Relaxed structures from a DFT study of these cases:
- an O vacancy with added H near the interface of amorphous Al2O3 on amorphous InGaZnO4
- an O vacancy near the interface of amorphous Al2O3 on amorphous InGaZnO4

They can include metastable forms and reference structures, such as a clean host or a free molecule. Learned potentials proposed many of the starting structures, and made any amorphous part.

A periodic cell (Al52Ga20HIn20O157Zn20, charge +3), relaxed in r2SCAN:
270
Lattice="11 0 0 0 11 0 0 0 25.6374" pbc="T T T"
O 7.532 9.321 0.205
O 0.277 9.951 0.287
In 2.548 3.9 0.504
O 5.705 7.115 0.595
Zn 3.423 0.543 0.675
Zn 6.455 10.691 0.858
In 3.628 7.516 1.033
O 5.78 3.164 1.135
Ga 5.646 5.24 1.056
In 9.379 9.01 1.13
O 1.452 7.728 1.151
O 9.16 4.418 1.262
O 3.806 5.37 1.29
In 0.114 6.111 1.295
Zn 10.684 3.066 1.5
O 3.377 9.783 1.549
O 10.798 1.15 1.623
O 2.97 2.168 1.662
Zn 1.51 9.622 1.848
O 0.916 4.373 2.228
O 5.644 0.232 2.446
Ga 5.955 2.058 2.543
O 9.648 7.242 2.512
O 8.806 10.271 2.669
O 6.464 5.503 2.793
Zn 8.449 5.537 2.913
Ga 10.315 0.231 3.136
O 4.391 7.684 3.064
O 7.582 1.769 3.32
O 0.398 9.663 3.436
Ga 2.944 2.003 3.478
In 4.26 9.843 3.528
O 1.126 6.66 3.616
O 4.758 2.596 3.88
Ga 10.742 7.853 3.934
Zn 5.098 4.651 3.987
Ga 1.412 4.818 3.986
O 2.852 0.307 4.111
Zn 8.921 2.74 4.087
Zn 2.952 7.08 4.24
O 9.4 4.503 4.306
In 6.106 7.313 4.324
In 7.451 10.811 4.269
O 1.765 2.989 4.437
O 3.304 5.16 4.529
O 10.228 1.34 4.607
O 6.017 9.374 4.558
Zn 1.567 10.102 5.02
O 7.978 6.926 5.076
O 2.99 8.794 5.109
O 6.387 4.109 5.4
Ga 5.67 2.428 5.621
Zn 0.249 2.858 5.711
O 10.715 8.097 5.705
O 8.789 10.122 5.744
O 6.723 0.998 5.91
O 0.909 4.922 5.882
In 8.334 5.052 6.025
O 5.103 6.78 6.14
In 2.834 4.106 6.4
O 4.116 2.341 6.591
Zn 0.385 6.561 6.749
In 8.776 8.245 6.709
O 0.951 10.741 6.746
In 9.885 0.502 6.815
In 3.988 8.337 6.915
O 9.737 2.647 7.028
Zn 2.748 0.915 7.106
O 1.549 2.559 7.215
O 4.252 10.445 7.288
O 9.508 6.282 7.408
Zn 5.693 5.519 7.523
O 1.858 7.684 7.589
In 6.489 10.859 7.688
O 7.432 4.518 7.839
O 7.054 8.815 7.822
Ga 0.92 9.278 7.911
O 4.057 4.532 8.023
O 8.47 0.462 8.402
O 10.2 8.956 8.483
O 6.09 1.918 8.588
In 8.094 2.627 8.551
Ga 4.424 2.745 8.561
In 0.28 3.089 8.783
O 4.265 8.368 9.033
O 3.357 1.21 9.12
Zn 8.581 5.608 9.055
Ga 3.952 10.272 9.191
O 2.038 9.801 9.342
O 10.975 1.08 9.355
O 5.995 6.157 9.395
O 9.521 3.906 9.634
Zn 2.368 7.673 9.576
In 6.354 8.227 9.71
O 5.729 10.461 9.856
Zn 1.662 0.557 10.07
O 1.69 3.872 10.062
Ga 10.06 8.01 10.101
O 8.398 7.151 10.247
O 4.591 3.43 10.391
O 0.59 7.059 10.396
In 9.416 0.276 10.453
Ga 4.779 5.293 10.45
Zn 6.095 1.377 10.555
O 8.005 1.822 10.666
O 3.266 6.435 10.77
Ga 2.936 2.986 11.188
O 9.848 9.435 11.332
In 1.385 5.446 11.525
O 2.176 1.404 11.693
In 9.269 3.184 11.69
O 3.409 9.348 11.843
Zn 7.54 6.364 11.969
Ga 4.255 7.529 12.035
O 5.933 8.495 11.97
O 5.437 5.956 12.117
O 5.219 1.253 12.246
O 10.161 1.262 12.416
O 10.829 4.36 12.384
O 7.985 4.594 12.416
Zn 5.03 10.352 12.357
O 2.867 4.243 12.497
Ga 0.942 1.261 13.027
Ga 9.85 8.854 13.107
O 8.325 7.748 13.235
Ga 2.272 9.091 13.294
O 0.563 8.102 13.447
Zn 4.338 4.885 13.473
O 3.221 7.357 13.54
Ga 5.947 2.041 13.7
O 7.816 2.225 13.834
Ga 6.722 8.464 13.789
O 1.377 10.69 13.858
O 6.28 10.22 14.045
O 5.849 3.831 14.063
Al 0.067 4.125 14.111
Al 7.724 4.1 14.089
O 0.838 2.548 14.304
O 1.226 5.416 14.371
O 9.513 9.951 14.54
In 9.258 1.053 14.788
O 9.45 3.992 14.867
Al 0.757 7.018 14.866
O 3.127 9.305 15.049
O 7.402 5.595 15.063
O 5.7 7.634 15.194
O 4.065 5.728 15.328
Al 3.717 7.59 15.33
O 5.296 1.454 15.368
O 10.198 7.22 15.639
Al 1.886 10.421 15.604
Al 6.169 10.942 15.653
O 2.972 3.379 15.776
Al 5.764 5.671 15.842
Al 2.364 5.062 15.924
Al 8.622 6.459 16.048
Al 1.305 2.483 16.1
O 2.037 7.028 16.082
Al 9.767 8.98 16.054
O 7.816 0.265 16.229
O 2.165 0.971 16.264
O 8.134 8.227 16.303
O 0.436 9.619 16.348
O 10.431 1.849 16.382
Al 4.512 2.763 16.375
O 0.575 4.175 16.466
Al 9.761 3.557 16.706
O 5.664 4.097 16.797
O 5.528 9.783 16.786
Al 6.454 8.209 16.919
O 8.011 2.796 17.194
O 8.876 5.139 17.235
O 4.089 7.713 17.284
O 6.61 6.379 17.366
Al 7.227 4.308 17.61
O 2.679 10.142 17.682
Al 7.871 1.146 17.76
O 2.549 5.191 17.76
Al 4.186 9.366 17.83
O 4.22 1.891 17.874
Al 2.635 6.914 18.001
Al 2.576 1.016 18.122
O 1.456 2.474 18.089
Al 0.932 9.575 18.064
Al 1.095 4.296 18.403
O 10.116 9.054 18.502
O 10.202 3.447 18.579
O 6.452 0.531 18.652
O 1.358 7.973 18.656
O 6.765 8.498 18.697
O 9.281 0.804 18.76
Al 10.845 1.778 18.772
O 0.793 0.157 18.859
O 0.068 5.73 18.861
Al 7.176 6.772 19.109
Al 9.424 5.009 19.25
O 7.432 4.691 19.334
Al 10.614 7.411 19.255
Al 5.041 1.472 19.405
O 8.895 6.802 19.404
O 4.583 9.368 19.595
Al 9.451 10.277 19.622
Al 6.393 9.971 19.749
O 3.297 6.866 19.841
O 3.331 0.841 19.871
O 1.877 4.162 20.167
O 5.841 6.335 20.228
O 5.91 2.766 20.368
O 0.4 1.841 20.54
O 7.975 10.206 20.518
Al 4.894 7.778 20.634
Al 0.95 0.112 20.73
Al 6.082 4.585 20.679
O 2.082 9.704 20.727
Al 2.985 5.362 20.815
O 5.548 0.304 20.918
O 0.189 7.48 20.95
Al 2.017 7.887 20.93
O 9.723 4.732 21.032
Al 3.749 10.425 20.958
O 10.41 10.288 21.063
Al 1.329 3.01 21.394
O 6.248 8.698 21.408
O 4.36 4.504 21.55
Al 6.472 1.667 21.698
Al 0.173 5.765 21.797
O 1.973 6.255 21.928
O 3.692 8.304 21.862
Al 7.593 9.531 22.095
O 8.163 2.173 22.185
Al 8.703 3.928 22.212
O 7.1 4.754 22.196
O 2.676 2.378 22.422
O 0.99 0.298 22.554
O 0.614 4.056 22.582
H 0.441 8.112 22.734
Al 10.522 10.232 22.841
O 3.808 10.896 22.797
Al 4.091 3.321 22.871
O 9.017 9.023 22.99
O 7.036 0.018 23.107
O 5.547 2.292 23.101
Al 2.405 0.845 23.318
O 10.319 6.197 23.253
O 0.533 8.81 23.415
O 5.024 6.483 23.525
Al 4.06 7.909 23.526
Al 6.535 5.719 23.577
Al 8.33 1.219 23.726
Al 5.308 10.79 23.726
Al 9.346 7.463 23.835
O 9.227 3.945 23.929
O 9.858 0.425 24.119
O 7.634 7.033 24.123
Al 0.012 4.183 24.206
O 5.343 9.078 24.195
O 4.012 3.403 24.65
O 2.783 8.07 24.709
O 2.002 0.733 24.998
Al 5.644 2.564 25.02
O 6.589 4.635 25.022
O 7.531 2.063 25.075
Al 6.534 8.081 25.068
Al 1.023 8.381 25.112
O 0.19 2.675 25.231
O 5.192 0.725 25.258
O 1.039 5.155 25.281
O 10.202 7.624 25.416
Al 0.232 0.837 25.456
Ga 8.21 3.78 25.465

A periodic cell (Al52Ga20HIn20O157Zn20, charge +3), relaxed in r2SCAN:
270
Lattice="11 0 0 0 11 0 0 0 25.6374" pbc="T T T"
H 9.001 6.732 0.105
O 7.6 9.389 0.208
O 0.227 9.957 0.405
In 2.572 3.936 0.464
O 5.805 7.202 0.544
Zn 3.423 0.567 0.682
Zn 6.462 10.714 0.833
Ga 5.694 5.311 1.009
In 3.738 7.606 0.986
O 1.506 7.811 0.986
O 5.806 3.192 1.117
O 9.137 4.428 1.247
O 3.847 5.453 1.198
In 9.392 9.073 1.207
In 0.278 6.19 1.367
Zn 10.702 3.134 1.464
O 10.777 1.212 1.627
O 2.978 2.206 1.641
O 3.379 9.804 1.565
Zn 1.528 9.621 1.926
O 0.947 4.397 2.253
O 5.643 0.265 2.416
Ga 5.978 2.083 2.528
O 9.709 7.285 2.563
O 8.834 10.321 2.743
O 6.495 5.551 2.765
Zn 8.487 5.541 2.894
O 4.453 7.729 3.039
Ga 10.35 0.291 3.156
O 7.582 1.797 3.351
Ga 2.97 2.039 3.46
O 1.185 6.724 3.541
O 0.416 9.701 3.482
In 4.307 9.886 3.531
O 4.78 2.627 3.865
Zn 5.144 4.68 3.964
Ga 1.457 4.856 3.989
Ga 10.777 7.883 3.984
O 2.872 0.336 4.079
Zn 8.933 2.775 4.085
Zn 3.019 7.112 4.218
O 9.421 4.537 4.308
In 6.151 7.352 4.33
In 7.5 10.851 4.327
O 1.816 3.022 4.452
O 3.344 5.196 4.503
O 10.255 1.393 4.625
O 6.056 9.414 4.567
Zn 1.618 10.143 5.037
O 8.008 6.965 5.107
O 3.029 8.818 5.099
O 6.417 4.13 5.38
Ga 5.689 2.454 5.611
Zn 0.265 2.88 5.702
O 10.759 8.108 5.747
O 8.843 10.156 5.793
O 6.736 1.027 5.939
O 0.941 4.967 5.856
In 8.354 5.078 6.03
O 5.125 6.803 6.131
In 2.859 4.118 6.38
O 4.134 2.356 6.581
In 8.803 8.272 6.745
Zn 0.407 6.565 6.792
O 0.992 10.758 6.759
In 9.93 0.53 6.888
In 4.007 8.351 6.922
O 9.75 2.678 7.041
Zn 2.76 0.942 7.118
O 1.558 2.593 7.21
O 4.263 10.458 7.294
O 9.532 6.292 7.427
Zn 5.703 5.546 7.53
O 1.887 7.692 7.599
In 6.491 10.876 7.71
O 7.437 4.538 7.834
O 7.066 8.83 7.842
Ga 0.942 9.282 7.912
O 4.069 4.549 8.01
O 8.464 0.478 8.422
O 10.222 8.969 8.493
O 6.089 1.936 8.6
In 8.09 2.645 8.558
Ga 4.429 2.765 8.561
In 0.28 3.111 8.78
O 4.276 8.379 9.039
O 3.354 1.229 9.112
Zn 8.584 5.619 9.066
Ga 3.954 10.284 9.198
O 10.967 1.073 9.291
O 6.001 6.166 9.404
O 2.047 9.812 9.35
O 9.52 3.918 9.638
Zn 2.382 7.685 9.592
In 6.36 8.238 9.73
O 5.726 10.478 9.866
Zn 1.649 0.575 10.051
O 1.684 3.881 10.068
Ga 10.07 8.019 10.113
O 8.407 7.16 10.254
O 4.584 3.44 10.39
O 0.601 7.066 10.4
In 9.421 0.29 10.457
Ga 4.786 5.3 10.46
Zn 6.093 1.391 10.572
O 8.001 1.835 10.668
O 3.27 6.434 10.774
Ga 2.93 2.987 11.188
O 9.85 9.443 11.339
In 1.384 5.454 11.543
O 2.167 1.401 11.68
In 9.27 3.188 11.689
O 3.399 9.338 11.855
Zn 7.543 6.357 11.981
Ga 4.253 7.527 12.045
O 5.927 8.497 11.97
O 5.438 5.954 12.127
O 5.201 1.252 12.253
O 10.174 1.264 12.362
O 10.82 4.369 12.387
O 7.971 4.58 12.413
Zn 5.014 10.35 12.369
O 2.859 4.236 12.501
Ga 0.937 1.246 13.021
Ga 9.839 8.85 13.113
O 8.313 7.746 13.23
Ga 2.255 9.071 13.3
Zn 4.333 4.875 13.472
O 3.203 7.335 13.536
O 0.544 8.083 13.456
Ga 5.931 2.027 13.715
O 7.802 2.201 13.832
Ga 6.713 8.456 13.8
O 1.362 10.675 13.855
O 6.264 10.212 14.05
O 5.842 3.82 14.066
Al 0.051 4.108 14.113
Al 7.717 4.082 14.087
O 0.826 2.532 14.296
O 1.205 5.399 14.377
O 9.486 9.94 14.544
In 9.226 1.034 14.813
O 9.435 3.964 14.863
Al 0.727 6.999 14.88
O 7.39 5.579 15.051
O 3.101 9.28 15.054
O 5.676 7.613 15.183
O 4.051 5.701 15.325
Al 3.695 7.561 15.328
O 5.278 1.437 15.379
Al 1.863 10.402 15.61
O 10.17 7.205 15.655
Al 6.15 10.924 15.664
O 2.95 3.356 15.781
Al 5.751 5.628 15.832
Al 2.348 5.041 15.925
Al 1.28 2.459 16.099
Al 8.592 6.44 16.062
O 2.022 7 16.076
Al 9.733 8.967 16.069
O 7.797 0.234 16.244
O 2.146 0.955 16.267
O 8.096 8.211 16.288
O 0.402 9.615 16.34
O 10.415 1.826 16.37
Al 4.483 2.736 16.392
O 0.555 4.144 16.469
Al 9.745 3.528 16.712
O 5.648 4.063 16.8
O 5.496 9.758 16.775
Al 6.416 8.177 16.907
O 7.995 2.762 17.19
O 8.854 5.102 17.23
O 4.066 7.683 17.282
O 6.599 6.345 17.351
Al 7.211 4.272 17.614
O 2.638 10.12 17.669
Al 7.851 1.12 17.775
O 2.534 5.165 17.76
Al 4.144 9.344 17.804
O 4.184 1.868 17.891
Al 2.603 6.89 18.008
Al 2.543 0.988 18.136
O 1.426 2.444 18.109
Al 0.892 9.554 18.057
Al 1.082 4.27 18.405
O 10.076 9.033 18.486
O 6.416 0.511 18.639
O 10.176 3.411 18.595
O 1.303 7.941 18.599
O 6.731 8.459 18.678
O 9.264 0.785 18.773
Al 10.827 1.753 18.819
O 0.044 5.693 18.827
O 0.764 0.127 18.879
Al 7.154 6.74 19.1
Al 10.601 7.373 19.231
O 7.418 4.656 19.338
Al 9.412 4.983 19.255
Al 5.007 1.436 19.418
O 8.874 6.772 19.382
O 4.547 9.346 19.557
Al 9.43 10.248 19.626
Al 6.358 9.936 19.716
O 3.298 0.797 19.881
O 3.248 6.851 19.852
O 1.865 4.142 20.177
O 5.8 6.292 20.2
O 5.889 2.73 20.376
O 7.934 10.201 20.48
O 0.391 1.793 20.593
Al 4.853 7.749 20.569
Al 6.067 4.551 20.682
O 2.045 9.648 20.717
Al 0.918 0.05 20.754
Al 2.968 5.346 20.835
O 5.519 0.263 20.91
O 0.156 7.407 20.929
O 9.729 4.732 21.041
Al 1.956 7.858 21.03
Al 3.72 10.363 20.954
O 10.376 10.244 21.077
O 6.219 8.667 21.34
Al 1.319 2.99 21.407
O 4.34 4.469 21.564
Al 6.493 1.612 21.679
Al 0.179 5.76 21.827
O 3.699 8.327 21.829
O 1.979 6.242 21.971
O 8.168 2.184 22.141
Al 7.527 9.539 22.055
Al 8.703 3.924 22.207
O 7.096 4.743 22.19
O 2.644 2.318 22.447
O 0.999 0.124 22.591
O 0.637 4.047 22.591
O 3.795 10.86 22.803
Al 4.078 3.259 22.853
O 8.932 9.057 22.94
Al 10.493 10.12 22.877
O 7.053 0.084 23.032
O 5.515 2.195 23.09
Al 2.38 0.778 23.328
O 10.328 6.054 23.344
Al 6.604 5.779 23.547
O 5.089 6.549 23.506
Al 4.218 8.025 23.464
Al 8.365 1.257 23.692
Al 9.603 7.577 23.72
O 0.183 8.656 23.722
Al 5.332 10.896 23.675
O 9.227 3.835 23.929
O 7.741 7.066 24.042
O 9.869 0.442 24.136
O 5.518 9.162 24.093
Al 10.992 4.292 24.191
O 4.029 3.393 24.631
O 2.981 8.343 24.658
O 1.961 0.604 25.014
Al 5.637 2.548 25.022
O 6.625 4.699 25.012
Al 6.671 8.139 24.989
Al 1.297 8.702 25.047
O 7.504 2.054 25.05
O 0.269 2.724 25.227
O 5.171 0.73 25.263
O 1.056 5.195 25.316
Al 0.196 0.883 25.461
Ga 8.193 3.762 25.458
O 9.745 7.338 25.602

A periodic cell (Al52Ga20HIn20O157Zn20, charge +3), relaxed in r2SCAN:
270
Lattice="11 0 0 0 11 0 0 0 25.6374" pbc="T T T"
O 7.59 9.374 0.189
O 0.246 9.897 0.398
In 2.655 3.952 0.566
O 5.779 7.203 0.598
Zn 3.406 0.528 0.684
Zn 6.446 10.654 0.879
Ga 5.743 5.323 1.038
In 3.68 7.564 1.024
O 5.839 3.179 1.114
O 1.486 7.658 1.102
In 0.101 6.063 1.218
In 9.369 8.931 1.2
O 9.241 4.396 1.268
O 3.901 5.428 1.284
Zn 10.753 3.016 1.556
O 3.369 9.77 1.572
O 10.841 1.109 1.695
O 2.997 2.172 1.661
Zn 1.515 9.523 1.897
O 0.982 4.383 2.198
O 5.607 0.24 2.422
Ga 5.972 2.055 2.521
O 9.687 7.193 2.562
O 8.833 10.217 2.732
O 6.523 5.522 2.789
Zn 8.501 5.519 2.941
O 4.436 7.691 3.07
Ga 10.343 0.183 3.19
O 7.594 1.733 3.304
Ga 2.967 1.996 3.482
O 0.427 9.619 3.487
In 4.285 9.845 3.547
O 1.188 6.662 3.638
O 4.782 2.595 3.866
Zn 5.148 4.648 3.969
Ga 1.451 4.823 3.976
Ga 10.781 7.809 3.975
O 2.876 0.308 4.132
Zn 8.911 2.71 4.101
O 9.436 4.463 4.324
Zn 3.012 7.067 4.255
In 6.146 7.318 4.338
In 7.495 10.804 4.311
O 1.763 2.985 4.41
O 3.348 5.137 4.518
O 10.229 1.318 4.643
O 6.048 9.38 4.565
Zn 1.602 10.088 5.045
O 8.006 6.911 5.107
O 3.029 8.786 5.123
O 6.44 4.084 5.368
Ga 5.688 2.423 5.611
Zn 0.254 2.861 5.7
O 10.736 8.072 5.743
O 8.816 10.116 5.796
O 6.742 0.999 5.923
O 0.938 4.918 5.877
In 8.367 5.029 6.042
O 5.12 6.774 6.14
In 2.853 4.098 6.395
O 4.132 2.337 6.579
In 8.799 8.231 6.742
Zn 0.409 6.537 6.779
O 0.976 10.728 6.761
In 9.917 0.503 6.862
In 4.011 8.329 6.934
O 9.743 2.66 7.037
Zn 2.763 0.91 7.105
O 1.557 2.553 7.205
O 4.272 10.438 7.298
O 9.531 6.259 7.433
Zn 5.706 5.527 7.536
O 1.879 7.669 7.606
In 6.5 10.851 7.698
O 7.43 4.516 7.843
O 7.062 8.804 7.837
Ga 0.932 9.258 7.918
O 4.073 4.527 8.016
O 8.469 0.461 8.418
O 10.213 8.95 8.505
O 6.092 1.912 8.591
In 8.092 2.625 8.557
Ga 4.433 2.743 8.558
In 0.281 3.097 8.773
O 4.277 8.364 9.048
O 3.361 1.211 9.112
Zn 8.58 5.604 9.072
Ga 3.959 10.269 9.202
O 10.967 1.072 9.318
O 2.047 9.798 9.347
O 6.006 6.155 9.407
O 9.518 3.902 9.637
Zn 2.377 7.672 9.593
In 6.365 8.227 9.729
O 5.734 10.46 9.868
Zn 1.655 0.561 10.044
O 1.684 3.887 10.054
Ga 10.065 8.015 10.131
O 8.405 7.15 10.262
O 4.59 3.429 10.39
O 0.6 7.069 10.421
In 9.417 0.279 10.458
Ga 4.787 5.29 10.457
Zn 6.092 1.375 10.562
O 7.997 1.823 10.669
O 3.271 6.424 10.774
Ga 2.928 2.993 11.173
O 9.834 9.44 11.357
In 1.381 5.449 11.542
O 2.16 1.413 11.667
In 9.257 3.185 11.688
O 3.409 9.342 11.834
Zn 7.54 6.366 11.984
Ga 4.257 7.525 12.036
O 5.936 8.491 11.979
O 5.436 5.952 12.126
O 5.207 1.247 12.248
O 10.154 1.263 12.388
O 10.814 4.36 12.379
O 7.969 4.588 12.416
Zn 5.026 10.345 12.36
O 2.854 4.231 12.499
Ga 0.929 1.273 13.003
Ga 9.835 8.868 13.142
O 8.319 7.744 13.254
Ga 2.259 9.083 13.276
Zn 4.329 4.875 13.466
O 3.203 7.355 13.526
O 0.545 8.11 13.456
Ga 5.936 2.03 13.703
O 7.805 2.216 13.839
Ga 6.719 8.465 13.805
O 1.375 10.698 13.819
O 6.27 10.221 14.05
O 5.836 3.82 14.061
Al 0.044 4.129 14.108
Al 7.705 4.095 14.089
O 0.81 2.547 14.293
O 1.195 5.427 14.358
O 9.482 9.947 14.581
In 9.238 1.04 14.801
O 9.428 3.998 14.864
Al 0.727 7.029 14.875
O 3.115 9.309 15.034
O 7.379 5.594 15.057
O 5.672 7.63 15.19
O 4.048 5.724 15.312
Al 3.693 7.587 15.317
O 5.272 1.451 15.371
Al 1.876 10.443 15.558
O 10.185 7.234 15.68
Al 6.149 10.942 15.659
O 2.949 3.386 15.765
Al 5.74 5.668 15.833
Al 2.348 5.073 15.911
Al 8.602 6.465 16.035
Al 1.284 2.489 16.084
O 2.03 7.019 16.058
Al 9.744 8.993 16.142
O 7.792 0.268 16.239
O 2.154 0.984 16.247
O 8.091 8.22 16.287
O 0.437 9.652 16.298
O 10.413 1.853 16.381
Al 4.486 2.766 16.368
O 0.553 4.175 16.45
Al 9.734 3.558 16.697
O 5.636 4.096 16.789
O 5.502 9.779 16.78
Al 6.418 8.197 16.908
O 7.981 2.808 17.188
O 8.847 5.141 17.227
O 4.06 7.709 17.285
O 6.574 6.368 17.366
Al 7.194 4.322 17.605
O 2.67 10.17 17.678
Al 7.84 1.163 17.759
O 2.53 5.194 17.754
Al 4.155 9.365 17.815
O 4.191 1.915 17.881
Al 2.597 6.92 18.004
Al 0.925 9.601 18.003
Al 2.558 1.029 18.11
O 1.435 2.481 18.085
Al 1.071 4.298 18.378
O 10.046 9.076 18.372
O 1.281 7.98 18.52
O 6.409 0.553 18.631
O 10.175 3.445 18.567
O 6.722 8.494 18.682
O 0.767 0.157 18.836
O 9.255 0.818 18.75
Al 10.821 1.78 18.758
O 0.037 5.719 18.804
Al 7.147 6.776 19.105
Al 9.397 5.02 19.21
Al 10.612 7.411 19.166
O 7.404 4.707 19.334
Al 5.016 1.497 19.41
O 8.877 6.817 19.363
O 4.539 9.383 19.58
Al 9.425 10.271 19.576
Al 6.348 9.98 19.703
O 3.286 0.871 19.878
O 3.217 6.895 19.861
O 1.829 4.196 20.182
O 5.799 6.346 20.228
O 5.902 2.778 20.389
O 0.388 1.832 20.533
O 7.935 10.228 20.457
Al 4.83 7.789 20.611
Al 0.935 0.093 20.7
Al 6.062 4.601 20.696
O 2.075 9.689 20.731
Al 2.953 5.387 20.832
O 0.196 7.426 20.849
O 5.511 0.322 20.895
Al 3.727 10.453 20.941
O 9.713 4.726 20.997
O 10.406 10.251 21.002
Al 1.954 7.902 21.104
Al 1.317 3.001 21.381
O 6.184 8.73 21.366
O 4.33 4.52 21.564
Al 6.462 1.656 21.713
Al 0.172 5.766 21.699
O 3.667 8.27 21.897
O 1.937 6.229 21.993
Al 7.51 9.588 22.032
O 8.181 2.167 22.193
Al 8.698 3.893 22.161
O 7.121 4.766 22.198
O 0.983 0.255 22.528
O 2.636 2.396 22.478
O 0.549 4.035 22.567
Al 10.528 10.179 22.806
O 3.791 10.905 22.791
Al 4.079 3.337 22.889
O 8.917 9.183 22.92
O 6.98 0.084 23.05
O 5.533 2.307 23.103
O 10.155 6.312 23.076
Al 2.37 0.819 23.328
H 9.665 5.582 23.505
Al 4.118 7.938 23.547
O 0.248 8.726 23.548
Al 6.656 5.806 23.575
O 5.12 6.535 23.565
Al 8.342 1.171 23.72
Al 5.285 10.826 23.727
Al 9.56 7.79 23.789
O 9.293 4.091 23.902
O 9.859 0.381 24.125
O 7.762 7.138 24.066
Al 0.112 3.9 24.231
O 5.392 9.121 24.186
O 4.047 3.435 24.668
O 2.816 8.148 24.694
O 1.966 0.668 25.009
O 7.568 2.116 25.017
Al 5.662 2.556 25.021
Al 6.62 8.12 25.022
O 6.703 4.746 25.051
Al 1.039 8.416 25.09
O 1.046 5.003 25.23
O 5.194 0.74 25.265
O 0.055 2.51 25.26
Al 0.189 0.713 25.509
Ga 8.266 3.802 25.468
O 10.164 7.521 25.484
